crystal & symmetry & system & method & remark & result \\
\hline
orthorhombic Y$_{3}$AlO$_{6}$ & Cmc2$_{1}$ & point defect Y$_\text{i}$ & DFT-HSE06 & - & transition level below conduction band (0/-1) 0.64 eV \\
monoclinic Ge$_{7}$Si$_{9}$ & Pm & point defect V$_\text{Ge}$, Wyckoff position 1a (0.63, 0, 0.63) & DFT-HSE06 & further charges may be stable & transition level below conduction band (-1/-2) 0.22 eV \\